Simulation summary

Bi3SbO7 in No. 2, carriers: electrons by HSE06 without spin-orbit coupling, at 300 K -> m*_DOS (electrons, HSE06, no SOC) 1.33 mₑ